Calculations on the (1 1 -1) facet of Hf3NZr (Cm) with r2SCAN meta-GGA yield a surface energy σ of 2.1 J/m2.
With r2SCAN+rVV10, we obtain for the (2 0 -1) facet of monoclinic GeP an ionization potential (IP) of 5.4 eV.